DFT results

ordered InSe0.5S0.5 (space group P-6m2, No. 187) was studied in PBE+D3, where its hole effective mass (harmonic mean over directions) equals 0.152 m_e.

Within GGA-PBEsol, Ga4AlP5 (space group I-4) is found to have a hole effective mass (harmonic mean over directions) of 0.229 m_e.

InGaZnO4 (space group R3m) (+3% uniaxial strain along [0001]) was studied in GGA-PBEsol (remark: doubtful), where its hole effective mass (harmonic mean over directions) equals 0.970 m_e.

Within DFT-LDA, In2Si2O7 (space group C2/m) (+3% biaxial strain in the (100) plane) (remark: doubtful) is found to have a hole effective mass (harmonic mean over directions) of 1.963 m_e.

MgZn4S3Se2 (space group R3m) (+1.2% uniaxial strain along [1-100]) was studied in GGA-PBE, where its hole effective mass (harmonic mean over directions) equals 0.390 m_e, its strain energy per atom equals 0.674 meV per atom and its uniaxial tensile stress (negative in compression) equals 0.899 GPa.

A free-standing 2D crystal of VSeTe (ε = +3% along the shortest lattice translation, zero transverse strain) was studied in r²SCAN+rVV10 (remark: doubtful), where its hole effective mass (harmonic mean over directions) equals 0.859 m_e.

Cs2AgBiBr6 (space group Fm-3m) (-2.25% uniaxial strain along [111]) was studied in GGA-PBEsol, where its hole effective mass (harmonic mean over directions) equals 0.344 m_e, its strain energy per atom equals 1.153 meV per atom and its uniaxial tensile stress (negative in compression) equals -0.453 GPa.

Within GGA-PBE, SrAl6HfO12 (space group C2, No. 5) (-0.75% (001) biaxial strain) is found to have a hole effective mass (harmonic mean over directions) of 3.040 m_e, a strain energy per atom of 0.660 meV per atom and a mean biaxial stress (tension positive) of -0.793 GPa.

1T-HfSe2 (space group P-3m1) was studied in r²SCAN+rVV10, where its hole effective mass (harmonic mean over directions) equals 0.324 m_e.

Within GGA-PBE, ScCu3In2O6 (space group C2/m, No. 12) (remark: doubtful) is found to have a hole effective mass (harmonic mean over directions) of 3.613 m_e.

α-zinc phosphide was studied in GGA-PBE, where its hole effective mass (harmonic mean over directions) equals 0.195 m_e.

calcium sulfide (CaS) (space group Fm-3m, No. 225) (same cell size and shape as CaSe) was studied in GGA-PBE, where its hole effective mass (harmonic mean over directions) equals 0.547 m_e.

Within r²SCAN, bismuth oxybromide (BiOBr) (space group Pnma, No. 62) is found to have a hole effective mass (harmonic mean over directions) of 1.119 m_e.

Within GGA-PBEsol, InAuS3 (space group C2/c) (+2.4% biaxial strain in the (100) plane) is found to have a hole effective mass (harmonic mean over directions) of 1.402 m_e.

Ge3SSeTe (space group P3m1, No. 156) was studied in WC, where its hole effective mass (harmonic mean over directions) equals 0.290 m_e.

Within GGA-PBEsol, HfSiC2 (space group R3m) (+1.5% biaxial strain in the (0001) plane) (remark: doubtful) is found to have a hole effective mass (harmonic mean over directions) of 2.077 m_e and a strain energy per atom of 6.033 meV per atom.